At the r2SCAN+rVV10 level, L10 FePd (no spin) shows a density of states N(E) averaged over approximately EF ± 0.4 eV of 2.079 states/eV per atom.